First-principles data

At the GGA-PBEsol level, RbKNaLiTe$_2$ in Pmm2, No. 25 shows an enthalpy of mixing ΔH$_{mix}$ from the P$\bar{4}$m2 end members K$_2$NaLiTe$_2$ and Rb$_2$NaLiTe$_2$ of 2.772 meV/atom.